First-principles data

PBEsol+D3(BJ) gives gamma-P3N5 [Imm2] (remark: doubtful) a hole mass (harmonic mean over directions) of 1.053 m_e.
GGA-PBEsol gives GeSi<sub>2</sub>O<sub>6</sub> [#5] (ε<sub>biax</sub> = +2.4% in the (001) plane, all other strains zero) (remark: doubtful) a hole mass (harmonic mean over directions) of 3.457 m_e.
LDA predicts that NaLaZr<sub>2</sub>O<sub>6</sub> [#123] (remark: doubtful) has a hole mass (harmonic mean over directions) of 1.696 m_e.
In the lab, unstrained ZnSe (zincblende, F-43m) shows a hole mass of 0.6 m_e (300 K). GGA-PBE predicts that wurtzite zinc monoselenide [#186] ((0001) in-plane biaxial strain of -1.5%) has a hole mass (harmonic mean over directions) of 0.258 m_e, an energy relative to the unstrained cell of 4.663 meV/atom and a mean in-plane stress, positive in tension of -1.949 GPa.
GGA-PBE gives a sheet of MoSe2 (+2.4% uniaxial strain in its plane, at right angles to a shortest lattice vector, other dimensions held) a hole mass (harmonic mean over directions) of 0.616 m_e, an energy relative to the unstrained cell of 5.998 meV/atom and a uniaxial stress, positive in tension of 2.362 N/m.
As measured, unstrained SiC (α, P63mc) has a hole mass of 1 m_e (weighted average). RPBE predicts that SiC [P3m1] (+3% uniaxial strain along [0001], other dimensions held) has a hole mass (harmonic mean over directions) of 0.604 m_e.
optB88-vdW predicts that Ba<sub>2</sub>ZrTiO<sub>6</sub> [#123] (ε_[110] = +1.5%, uniaxial) (remark: doubtful) has a hole mass (harmonic mean over directions) of 1.293 m_e.
GGA-PBE gives AlB<sub>3</sub>P<sub>4</sub> [#215] (ε_[111] = +4.5%, uniaxial) a hole mass (harmonic mean over directions) of 0.309 m_e.
GGA-PBEsol predicts that LiLa<sub>2</sub>FeO<sub>6</sub> [#148] ((0001) in-plane biaxial strain of -2.4%) has a hole mass (harmonic mean over directions) of 1.091 m_e, a largest spin moment on one atom of 2.259 μB, an energy relative to the unstrained cell of 9.887 meV/atom and a mean in-plane stress, positive in tension of -5.870 GPa.
PBE+D3 gives Cd<sub>2</sub>Zn<sub>2</sub>S<sub>3</sub>Se [#6] a hole mass (harmonic mean over directions) of 0.338 m_e.
LDA gives lead oxymolybdate [#12] (ε_[010] = +1%, uniaxial) a hole mass (harmonic mean over directions) of 2.062 m_e, an energy relative to the unstrained cell of 0.133 meV/atom and a uniaxial stress, positive in tension of 0.188 GPa.
r²SCAN predicts that NaCl-type caesium fluoride has a hole mass (harmonic mean over directions) of 1.825 m_e.
GGA-PBEsol predicts that Ba<sub>4</sub>Ti<sub>2</sub>PtO<sub>10</sub> [#64] (ε_[010] = +1%, uniaxial) (remark: doubtful) has a hole mass (harmonic mean over directions) of 2.386 m_e.
LDA gives Sb4S3Se3 [Pm] a hole mass (harmonic mean over directions) of 1.056 m_e.
r²SCAN gives hexagonal lanthanum trichloride (remark: doubtful) a hole mass (harmonic mean over directions) of 1.695 m_e.
GGA-PBE gives ordered Ge<sub>0.25</sub>Sn<sub>0.75</sub>O<sub>2</sub> [#12] (remark: doubtful: the gap is so narrow that the bands may be inverted) a hole mass (harmonic mean over directions) of 2.369 m_e.
PBEsol+D3(BJ) gives Al4S3Se3 [P2/m] (+0.75% uniaxial strain along [100]) (remark: doubtful) a hole mass (harmonic mean over directions) of 0.564 m_e.
GGA-PBE predicts that HgInGaTe4 [I-4] (+0.75% biaxial strain in the (001) plane) has a hole mass (harmonic mean over directions) of 0.167 m_e, an energy relative to the unstrained cell of 0.323 meV/atom and a mean in-plane stress, positive in tension of 0.192 GPa.
LAK gives Sr<sub>2</sub>HfPbO<sub>6</sub> [#12] (remark: doubtful) a hole mass (harmonic mean over directions) of 2.297 m_e.
GGA-PBEsol predicts that HfZr2O6 [C2] (remark: doubtful) has a hole mass (harmonic mean over directions) of 2.116 m_e.
GGA-PBEsol gives Pb<sub>2</sub>HfSnO<sub>6</sub> [#107] (6 GPa) a hole mass (harmonic mean over directions) of 0.602 m_e.
r2SCAN+rVV10 predicts that indium(II) sulfide [#12] ((001) in-plane biaxial strain of +0.5%) has a hole mass (harmonic mean over directions) of 0.366 m_e, an energy relative to the unstrained cell of 0.290 meV/atom and a mean in-plane stress, positive in tension of 0.395 GPa.
LDA predicts that Sn<sub>3</sub>PO<sub>4</sub>F<sub>3</sub> [#146] ((0001) in-plane biaxial strain of -0.5%) has a hole mass (harmonic mean over directions) of 2.498 m_e, an energy relative to the unstrained cell of 0.119 meV/atom and a mean in-plane stress, positive in tension of -0.218 GPa.
GGA-PBEsol gives H<sub>2</sub>SnWO<sub>6</sub> [#148] a hole mass (harmonic mean over directions) of 1.103 m_e.
GGA-PBE predicts that bismuth oxysulphide [#139] has a hole mass (harmonic mean over directions) of 0.660 m_e.
r²SCAN gives silicon(IV) oxide [#139] (remark: doubtful) a hole mass (harmonic mean over directions) of 1.727 m_e.
GLLB-SC predicts that lithium metaarsenate [#167] ((0001) in-plane biaxial strain of +1%) (remark: doubtful) has a hole mass (harmonic mean over directions) of 2.087 m_e.
PBE+D3(BJ) predicts that ordered Ga<sub>0.5</sub>Al<sub>0.5</sub>N [#156] has a hole mass (harmonic mean over directions) of 0.627 m_e.
r²SCAN predicts that HfTi<sub>2</sub>SiO<sub>8</sub> [#47] (7.5 GPa) has a hole mass (harmonic mean over directions) of 2.156 m_e.
GGA-PBE predicts that KLaZr<sub>2</sub>O<sub>6</sub> [#38] has a hole mass (harmonic mean over directions) of 1.460 m_e.
RPBE gives Sc3BN4 [Pm] a hole mass (harmonic mean over directions) of 1.033 m_e.
GGA-PBE gives MgCd2ZnO4 [Pm] (+3% uniaxial strain along [001], other dimensions held) a hole mass (harmonic mean over directions) of 0.352 m_e.